Simulation summary

## Ti-Ta compound Ti2Ta in No. 2
r²SCAN results
bare plasma frequency ωpl: 3.47 eV
Fermi velocity vF (rms): 2.60 ×10⁵ m/s
resistivity–mean free path product (ρλ): 11.7 ×10⁻¹⁶ Ω m²
lowest free-carrier plasma energy: 3.22 eV
maximum plasma frequency: 3.83 eV
figure of merit ρλ along the optimal transport axis: 9.64 ×10⁻¹⁶ Ω m²

## HoGa3 in R-3m
r²SCAN results
ε′(633 nm): -17
imaginary part of the dielectric function at 633 nm: 36

## PtBr2Cl2 in No. 65
r2SCAN with spin–orbit coupling results
r2SCAN+SOC band gap: 0.69 eV

## Mg-Ag-In compound Mg3Ag4In2 in No. 164
r²SCAN results
optical absorption per unit volume of a small spherical particle in water between 400 and 700 nm: 8.7 μm²/μm³
optical absorption per unit volume of a small spherical particle in water between 700 and 1350 nm: 4.7 μm²/μm³